DFT results

## wurtzite ZnO doped with Sc (4.17% of cation sites), charge-compensated by cation vacancies (2.08% of cation sites), single-domain, fully relaxed Zn45Sc2O48 supercell, one special quasi-random structure
r2SCAN+rVV10 results
clamped-ion elastic constant C33: 300 GPa

## Ru(0001) (clean surface), reaction [C5H6O2]H* + Hf(MeCp)2Me(OMe) → [C5H6O2]Hf(MeCp)2(OMe)* + CH4 (Hf(MeCp)2Me(OMe) = methoxo(methyl)bis(methylcyclopentadienyl)hafnium) at a full inhibitor layer of acetylacetone (enol) (bound by Hacac → C5H7O2* + ½ H2; 2.5 per nm²), at a gas pressure of 10 Pa, in a 1.57 nm² simulation cell
transition-state theory on rev-vdW-DF2//r2SCAN+rVV10 results
remark: not checked against measurements; with estimated vibrations
log10 of the net rate per site in s⁻¹, ignoring competing reactions (150 °C): -8.4
log10 of the net rate per site in s⁻¹, ignoring competing reactions (250 °C): -7.6
log10 of the net rate per site in s⁻¹, ignoring competing reactions (350 °C): -7.1

## NH3* → NH2* + H* on Mo(110) precovered with 2.7 N(CH3)2/nm², slab area 1.12 × 10⁻¹⁴ cm² per cell
harmonic transition-state theory on r2SCAN+rVV10//rev-vdW-DF2 results
remark: the same calculation in rev-vdW-DF2 missed its lab check on clean surfaces' barriers; any barrier to entering the layer is left out
log10 of the reaction probability per collision from the gas (300 °C, if the layer doesn't block it): -0.1

## the gas-phase dissociative electron attachment e⁻ + V(SH)4 → V(SH)3⁻ + SH
r2SCAN-D4//ωB97X-D3(BJ) results
remark: not checked against measurements
thermochemical threshold energy at 0 K: 0.74 eV

## B-tantalum pentoxide, tungsten in an interstitial position (W_i)
HSE06 results
remark: a lower state may be missing; an unsure finite-size correction; this method missed its lab check on levels
zero phonon line (hole capture at charge +5): 2.61 eV
relaxation energy (hole capture at charge +5): 1.10 eV
mean phonon energy (hole capture at charge +5): 77 meV
lower bound on the Huang Rhys factor (hole capture at charge +5): 14.2
classical barrier to nonradiative capture (hole capture at charge +5): 0.53 eV
emission peak if radiative (hole capture at charge +5): 1.52 eV

## anatase (titanium dioxide), antimony replacing titanium (Sb_Ti), atoms exchanged with reservoirs of the pure elements
r2SCAN with HSE06 band edges results
remark: not checked against measurements
formation energy with Fermi level in mid gap: 4.66 eV
most stable charge with Fermi level in mid gap: 1 e

## aqueous conversion of [MoCl3(OH)2(H2O)]⁻ (octahedral, triplet) to [MoOCl3(H2O)2]⁻ (octahedral, singlet), reaction balanced with liquid water
LC-ωPBE-D3(BJ)/SMD//B3LYP-D4 with no outer waters results
remark: not checked against measurements
standard Gibbs energy change at 25 °C: 24.6 kJ/mol

## Heusler MgNi2In
RPBE + Boltzmann transport with electron-phonon scattering results
remark: the same calculation in r2SCAN missed its lab check on Hall coefficients for a constant mean free path; the functionals disagree on the Hall coefficient's sign
ordinary weak-field Hall coefficient at 295 K (negative if electron-like): -0.425 ×10⁻¹⁰ m³/C
phonon-limited Hall mobility at 295 K: 6.0 cm²/(V s)

## AlMe2Cl adsorbed on fluorinated monoclinic HfO2(001), with 7.6 bridging F per nm², molecular adsorption, coverage 0.95 nm⁻²
r2SCAN+rVV10 results
remark: one of several forms of this termination; the surface is metastable, as it has a lower form
net Bader charge on the adsorbate: 0.14 e
vacuum level shift on adsorption: 0.34 eV

## polar orthorhombic (Pca21) Hf0.5Zr0.5O2 with Sr on 6.25% of the cation sites and compensating vacancies on 3.12% of the O sites, (111) film at +2% biaxial strain, one quasi-random Hf15Zr15Sr2O62 cell
r2SCAN+rVV10 results
effective coordination number of Sr: 6.3
mean bond length of Sr: 2.474 Å
effective coordination number of Hf: 6.5
mean bond length of Hf: 2.134 Å
effective coordination number of Zr: 6.3
mean bond length of Zr: 2.144 Å

## RuAl (space group Pm-3m), (111) surface, outer planes as cut: Al/Ru/Al/Ru at depths of 0.0/0.9/1.7/2.6 Å
r2SCAN+rVV10//rev-vdW-DF2 results
remark: not checked against measurements
work function: 4.63 eV

## IGZO (space group P2/m), tin replacing indium paired with a zinc-on-gallium antisite defect (Sn_In–Zn_Ga), Ga and Zn ordered in rows, charge +1, spin 1/2, on the In site with 6 O at a mean 2.19 Å, about Cs symmetry, nucleus: Ga with 5 O at 1.89 to 2.00 Å, 1.94 Å from the atom with the most spin
HSE06 results
remark: the isotropic part lacks core polarization
principal ⁶⁹Ga hyperfine value (smallest in size): -66.5 MHz
principal ⁶⁹Ga hyperfine value (middle in size): -68.8 MHz
principal ⁶⁹Ga hyperfine value (largest in size): -70.8 MHz

## OH-terminated α-Al2O3(0001) with a bridging-OH coverage of 15.3 per nm², reaction Ru(chd)(CO)3 → Ru(chd)(CO)2* + CO (neutral ligand's displacement; chd = 1,3-cyclohexadiene), slab model with a 1.37 nm² lateral cell
ωB97M-V//r2SCAN+rVV10 results
remark: not checked against measurements; a higher saddle may lie on the way; a lower path may exist; the saddle may be that of another motion
activation barrier (from the adsorbed state): 1.94 eV
transition-state energy (relative to the separated reactants): 1.14 eV
reverse barrier (from the adsorbed products): 0.23 eV
overall barrier (largest rise from any state to a later one, desorption included): 1.96 eV

## Σ99 (771)[1-10] symmetric tilt grain boundary in diamond-cubic Si
r2SCAN results
remark: not checked against measurements; a lower structure may exist; may depend on the cell's size
work of separation to the crystal's plain, relaxed faces: 2.96 J/m²

## diffusion of the Si self-interstitial along the coincidence interface of B20 CoSi(001) with Ru(0001), matched at 5:15 surface cells, rotated by 11.6°, Ru strained by 2.5% and -1.4%
RPBE results
remark: the same calculation in r2SCAN missed its lab check; an idealized interface; not relaxed in its magnetic state; the defect's lowest form includes an antisite, and might come apart; the interface was relaxed in a higher electronic state
segregation energy from the same defect in bulk CoSi (negative if bound): -4.64 eV

## amorphous Zn2SiO4, reaction Si-O + HF → Si-F + H-O of one molecule with one Si-O bond, at one 1.6 Å bond picked for a low transition state, with the attacked Si bonded to 4 O, and the leaving O to 1 Si and 1 Zn at an angle of 109° to the bond
r2SCAN+rVV10 results
remark: this method missed its lab check on reaction energies; a learned potential made the glass; other bonds change too; the search is unsure in glasses with a metal
free energy of reaction (each gas at 1 bar, 25 °C): -0.56 eV
free energy of reaction (each gas at 1 bar, 400 °C): 0.03 eV
free energy of reaction (each gas at 1 bar, 900 °C): 0.80 eV

## acid hydrolysis of the Si–Cl bond in SiH2(SiH3)–Cl (a cluster model of halogen-etched silicon) by H3O⁺ in aqueous solution, associative pathway, 3 additional explicit waters, etchant concentration 1 mol/L
PBE0-D3(BJ)/SMD//B3LYP-D4 results
remark: this method missed its lab check; probably too high, as the hydronium must stay beside the bond
Gibbs energy of the reactant complex relative to the separated reactants (25 °C): 35.3 kJ/mol
Gibbs energy of the intermediate relative to the separated reactants (adduct, 25 °C): 52.6 kJ/mol
Gibbs energy of the second transition state relative to the separated reactants (Si-Cl breaks and H transfer, 25 °C): 64.8 kJ/mol
Gibbs energy of the product complex relative to the separated reactants (25 °C): 51.4 kJ/mol

## HfO2 in the monoclinic P21/c structure, cation sublattice 12.5% occupied by V and 3.12% vacant to compensate the dopant charge, σ = 0, single SQS configuration, Hf27V4O64
HSE06 results
remark: not checked against measurements
mean optical permittivity: 4.43

## β-Si3N4(0001) with 6.0 NH2 and 6.0 NH per nm², reaction Hf-N-H* + TaCl5 → Hf-N-TaCl4* + HCl (next cycle's ligand exchange; following N-H* + HfCl4 → N-HfCl3* + HCl and then N-HfCl3* + NH3 → N-HfCl2(NH2)* + HCl and then N-HfCl2(NH2)* + NH3 → N-HfCl(NH2)2* + HCl and then N-HfCl(NH2)2* + NH3 → N-Hf(NH2)3* + HCl; the grafted Hf is bonded to one N and two NH2 of the surface), 1.50 nm² cell
ωB97M-V//r2SCAN+rVV10 results
remark: r2SCAN+rVV10 missed its lab check on barriers; a higher saddle may lie on the way
transition-state energy (relative to the separated reactants): -2.01 eV
reverse barrier (from the adsorbed products): 0.76 eV

## gaseous GaCl2(SMe), name: dichloro(methanethiolato)gallium
PBE0-D3(BJ)//ωB97X-D3(BJ) results
remark: not checked against measurements
vertical ionization energy: 9.69 eV
adiabatic ionization energy: 9.28 eV
vertical electron affinity: 0.17 eV
adiabatic electron affinity: 1.51 eV
anion vertical detachment energy: 2.68 eV

## CH3CHCH3* ⟶ CH3CCH3* + H* at the Al-terminated (110) facet of γ-phase TiAl
optB88-vdW//rev-vdW-DF2 results
remark: the same calculation in rev-vdW-DF2 missed its lab check
activation barrier from the adsorbed reactant: 1.18 eV

## rhodium aluminide (space group Pm-3m), interstitial chlorine diffusion, at the top of the highest barrier on the 3D diffusion pathway, 4 Al and 2 Rh neighboring Cl
r2SCAN results
remark: rough, from a coarse k-mesh
relaxation volume: 27.4 Å³

## gaseous HfF4(NCMe), name: (acetonitrile)tetrafluorohafnium
ωB97M-V//ωB97X-D3(BJ) results
remark: not checked against measurements
adiabatic ionization energy (the cation is rearranged): 11.14 eV
adiabatic electron affinity: 0.72 eV
anion vertical detachment energy: 2.79 eV

## indium zinc oxide (amorphous, 1 In per 3 Zn), O atom (bonded to 1 In and 3 Zn; 2.63 Å from the defect) at an O vacancy (charge +2; the missing O was bonded to 3 In and 1 Zn; nearest metals In at 2.0 Å, In at 2.2 Å, In at 2.6 Å, Zn at 2.8 Å and Zn at 2.9 Å)
HSE06 on r2SCAN geometries results
remark: such values missed their lab check; a learned potential made the glass; includes a lasting rearrangement of the glass
quadrupole coupling C_Q of ¹⁷O: 2.69 MHz

## O2 coadsorbed with acac on Ir(111) (acac preadsorbed at 3.1 nm⁻²), 1.61 nm² cell, acac: acetylacetonate
r2SCAN+rVV10//rev-vdW-DF2 results
remark: the same calculation in rev-vdW-DF2 missed its lab check on clean surfaces; the layer rearranges into a lower form than its reference; an adsorbed state may be short-lived; the layer has a lower arrangement that the search missed; the search may have missed a lower arrangement of the layer
adsorption energy (negative if bound): -1.47 eV

## Al(CH3)3Cl* → Al(CH3)2Cl* + CH3* on Al-terminated Al3Ti(110)
harmonic transition-state theory on RPBE//rev-vdW-DF2 results
log10 of the forward rate constant in s⁻¹ (200 °C): 6.8
log10 of the forward rate constant in s⁻¹ (300 °C): 7.7
log10 of the forward rate constant in s⁻¹ (400 °C): 8.3

## Br-loss channel forming MnBr⁻ in DEA to gaseous MnBr2
PBE0-D3(BJ)//ωB97X-D3(BJ) results
remark: not checked against measurements
thermochemical threshold energy at 0 K: 2.63 eV

## (Ca, Ti)-codoped w-AlN with Ca on 16.7% and Ti on 16.7% of cation sites, (0001) layer biaxially strained by -2%, one Al32Ca8Ti8N48 quasirandom cell, no configurational averaging
LDA results
remark: the same calculation in r2SCAN+rVV10 missed its lab check
optical permittivity perpendicular to c: 5.61
optical permittivity along c: 5.84

## Ba3Ge5 (space group Cmcm), r2SCAN structure, axes b < a < c
PBEsol results
ballistic conductance per area (across the (001) plane): 0.213 ×10¹⁵ S/m²
ballistic conductance per area (across the (100) plane): 0.183 ×10¹⁵ S/m²
ballistic conductance per area (across the (010) plane): 0.186 ×10¹⁵ S/m²
ballistic conductance per area (across the (110) plane): 0.199 ×10¹⁵ S/m²
ballistic conductance per area (across the (101) plane): 0.209 ×10¹⁵ S/m²
ballistic conductance per area (across the (011) plane): 0.213 ×10¹⁵ S/m²

## hydrogenated amorphous silicon, with 10% H (modelled as H12Si108), one H2O molecule, at one cell's bottleneck, in a ring of 10 Si atoms, centred 1.92 Å from the nearest atom of the undisturbed glass, closest contact O to Si 1.86 Å
transition-state theory on r2SCAN+rVV10 results
remark: not checked against measurements; a learned potential made the glass; may hold only below about 10^4 Pa; for the intact gas, which may also react with the glass; the gas is partly an ion, which semilocal DFT favours; a lower path may be missing; uncertain by an order of magnitude or more; a real film may be far more permeable
log10 of the permeability in mol/(m s Pa) (that cell's, dilute gas, 25 °C): -70.1

## Ga2O3 in the amorphous state, Ga atom (neighbours O at 1.80, 1.84 and 1.90 Å; nearest metal Ga at 2.61 Å; 3.78 Å from the defect) at an O vacancy holding one H (charge 0; as H on metal; the missing O was bonded to 3 Ga; nearest metals Ga at 1.7 Å, Ga at 1.8 Å, Ga at 2.4 Å, Ga at 3.0 Å and Ga at 3.2 Å)
r2SCAN results
remark: a learned potential made the glass; this form is never the stable one in HSE06
net s spin on the atom (in its PAW sphere): 0.061 electrons
net p spin on the atom (in its PAW sphere): 0.082 electrons
net d spin on the atom (in its PAW sphere): 0.019 electrons

## substrate-free 1L 2H-WS2 with one N adatom
r2SCAN+rVV10 + spin-orbit coupling results
remark: the same atoms are lower as another defect; such values missed their lab check
transition level above valence band (+1/0): -0.07 eV
transition level below conduction band (+1/0): 1.78 eV
transition level relative to the vacuum level (+1/0): -5.79 eV
transition level above valence band (0/-1): 1.11 eV
transition level below conduction band (0/-1): 0.60 eV
transition level relative to the vacuum level (0/-1): -4.61 eV